Computed values

PBE predicts that Pt$_2$GeSi (space group No. 11) (biaxially strained by +0.5% in the (010) plane) has a longest center-to-vertex distance in the Pt coordination polyhedron of 3.176 angstrom and a strain perpendicular to the (010) plane of -0.565 %.

PBE gives NiPtSi$_2$ (space group No. 31) (biaxially strained by -1% in the (001) plane) a longest center-to-vertex distance in the Pt coordination polyhedron of 2.846 angstrom and a strain perpendicular to the (001) plane of 0.995 %.

PBEsol predicts that PtPdSi2 (space group P21/m) (-1.2% uniaxial strain along [001]) has a longest center-to-vertex distance in the Pt coordination polyhedron of 2.894 angstrom and a mean transverse strain ε$_{trans}$ of 0.446 %.